{"formula": "NaBaLaCl6", "sg": "P3", "xc": "r2SCAN+D3(BJ)", "computed bandgap [eV]": 4.4}
{"formula": "AuRu2Y3", "sg": "P4/mmm", "case": "+3% [100] uniaxial strain, lateral dimensions fixed", "xc": "hybrid DFT (HSE06)", "computed bandgap [eV]": 0.0}
{"formula": "ScInSe2", "sg": "P63/mmc", "xc": "hybrid DFT (HSE06)", "computed bandgap [eV]": 0.6}
{"formula": "BeNaP", "sg": "P4/nmm", "xc": "AK13", "computed bandgap [eV]": 2.4}
{"formula": "Pt2Ru2TiHf3Sb4", "sg": "C2", "xc": "DFT (r2SCAN)", "computed bandgap [eV]": 1.2}
{"formula": "Ag3Cu", "sg": "Pm-3m", "xc": "hybrid DFT (HSE06)", "computed bandgap [eV]": 0.0}
{"formula": "RbBa2TaO5", "sg": "Immm", "case": "+1.6% biaxial strain in the (010) plane, other dimensions held", "xc": "r2SCANh", "computed bandgap [eV]": 4.4}
{"formula": "AlCu2Ni2", "sg": "I4/mmm", "case": "(001) in-plane biaxial strain of +2%", "xc": "DFT (r2SCAN)", "computed bandgap [eV]": 0.0}
{"formula": "Mg2GeO4", "sg": "P-3m1", "case": "in the unit cell of Mg2SiO4", "expt.": "Mg2GeO4 (spinel, Fd-3m): optical gap 5.1 eV (film, spectroscopic ellipsometry)", "xc": "hybrid DFT (HSE06)", "computed bandgap [eV]": 5.8}
{"formula": "Cu2HgSiSSe3", "sg": "Cm", "xc": "mBJ", "computed bandgap [eV]": 0.6}
{"formula": "MgCs2I4", "sg": "I4/mmm", "xc": "ωB97X", "computed bandgap [eV]": 8.0}
{"formula": "4H-ZnS", "case": "-1% [11-20] uniaxial strain", "expt.": "unstrained ZnS (4H, P63mc): band gap 3.85 eV", "xc": "HSE12", "computed bandgap [eV]": 3.8}
{"formula": "Sc2ZnIn", "sg": "Fm-3m", "case": "on the lattice of Sc2ZnAl", "xc": "hybrid DFT (HSE06)", "computed bandgap [eV]": 0.0}
{"formula": "AgCu5", "sg": "F-43m", "xc": "DFT (LDA)", "computed bandgap [eV]": 0.0}
{"formula": "InScSSe", "sg": "R3m", "xc": "AK13", "computed bandgap [eV]": 0.6}
{"formula": "Ca4AuZn", "sg": "P4/mmm", "xc": "DFT (r2SCAN)", "computed bandgap [eV]": 0.0}